Simulation summary

Sc3Ni2RhSn3 (P-62m)
functional: DFT (r2SCAN)
ΔE_f: -0.73 eV per atom

Ca2CuIrN2 (Pmmm)
functional: DFT (r2SCAN)
reflectivity for light of wavelength 450 nm: 35 %
reflectivity for light of wavelength 550 nm: 39 %
reflectivity for light of wavelength 633 nm: 43 %
reflectivity for light of wavelength 650 nm: 43 %